r²SCAN gives the 119Sn Mössbauer spectrum of Y3RhPt2ZnSn2 in Amm2 a δ(Sn) relative to CaSnO₃ or SnO₂ of 1.71 mm/s, a Mössbauer quadrupole splitting of tin of 0.39 mm/s, an electric field gradient V_zz at Sn of -4.47 ×10²¹ V/m² and a η_Q(Sn) of 0.55.